- dissociative attachment of a free electron to SiCl$_{2}$(NH$_{2}$) (gas phase, products SiCl(NH$_{2}$)⁻ and Cl): CCSD(T)//ωB97X-D3(BJ) (remark: not checked against measurements) 0 K thermochemical threshold energy 2.48 eV
- gas-phase dissociative electron attachment e⁻ + SnMe3(NSi2H6) → SnMe3⁻ + NSi2H6: ωB97M-V//ωB97X-D3(BJ) (remark: not checked against measurements) 0 K thermochemical threshold energy 2.21 eV